1. orthorhombic strontium calcium oxide Sr2CaO3 (space group Fddd): r²SCAN lattice thermal conductivity κa at 300 K from r2SCAN BTE calculations 6.31 W m-1 K-1, b-axis κl at T = 300 K obtained by solving the BTE with the r²SCAN functional 6.66 W m-1 K-1, lattice thermal conductivity along [001] at 300 K obtained by solving the BTE with r2SCAN force constants 5.69 W m-1 K-1, phonon mean free path at 50% cumulative lattice thermal conductivity at 300 K (BTE, r2SCAN) 79.6 nm, direction-averaged phonon thermal conductivity of the isotopically pure crystal at 300 K from the Boltzmann transport equation with r2SCAN 6.23 W m-1 K-1, relative weight of four-phonon processes in the scattering of heat-conducting phonons at 300 K (r2SCAN Boltzmann transport) 6.2 %
2. beta-NaFeO2-type MgSiN2: r²SCAN ε_inf 4.07, lowest optical phonon frequency 223 cm⁻¹, highest Γ-point phonon frequency including LO–TO splitting 1036 cm⁻¹, reciprocal effective permittivity for polarons (1/ε∞ − 1/ε0) 0.1251